DFT results

Compound & Symmetry & Case & Method & Remark & Surface energy referenced to the bulk and molecular H2 [J m-2] \\
\hline
(0001)-oriented 4H-germanium surface & P63/mmc, No. 194 & 19.7 Å film, hydrogen-capped & PET-OMAD-S (machine-learned potential) & - & 0.273 \\
(001)-oriented SiGe surface & C2/m, No. 12 & 13.4 Å film, hydrogen-capped & AM05 & doubtful: it includes the strain energy of another functional's geometry & 0.240 \\
tin germanide (SnGe) & P63mc, No. 186 & (11-20)-oriented surface, 4.3 Å film, hydrogen-capped & PET-OMat-S (machine-learned potential) & - & 0.327 \\
2H-SiC & P63mc & (10-10) surface, 10.7 Å film, hydrogen-capped & PBE & - & -0.046 \\
(001)-oriented diamond cubic silicon surface & - & 4.1 Å film, hydrogen-capped & PET-OMAD-S (machine-learned potential) & - & 0.409 \\
tin silicide (SnSi3) & P3m1, No. 156 & (11-20)-oriented surface, 8.0 Å film, hydrogen-capped & LAK & doubtful: it includes the strain energy of another functional's geometry & -0.029 \\
lonsdaleite (C) & P63/mmc & (0001) surface, 12.5 Å film, hydrogen-capped & LDA & doubtful: it includes the strain energy of another functional's geometry & -1.125 \\
SnSiGe2 & R3m & (11-20) surface, 4.1 Å film, hydrogen-capped & PBEsol & - & 0.253 \\